A neutral Hf vacancy (6-fold site) in Hf3Si2 (space group P4/mbm) (30-atom cell, Hf-rich) was studied in r2SCAN+SOC (remark: doubtful: it includes the strain energy of another functional's geometry), where its formation enthalpy equals 4.1 eV. Within r2SCAN+rVV10, a V$_{Ga}$ (q = 0) center (2-fold site) in tetragonal Ga$_{3}$Cr (space group P4$_{2}$/mnm) (32-atom supercell, Ga-rich conditions) (remark: doubtful) is found to have a formation enthalpy of 2.0 eV. A V$_{Sn}$ (q = 0) center (next to 12 Pd) in tetragonal Sn$_{3}$Au$_{6}$Pd$_{7}$ (space group P4/mmm) (32-atom host supercell, chemical potentials taken from the elemental phases) was studied in r²SCAN, where its formation enthalpy equals 2.7 eV. Within SevenNet-l3i5 (machine-learned potential), a V$_{Ta}$ (q = 0) center in rhombohedral Al$_{3}$PtTa$_{2}$ (space group R$\bar{3}$m) (24-atom host supercell, chemical potentials taken from the elemental phases) is found to have a formation enthalpy of 1.7 eV.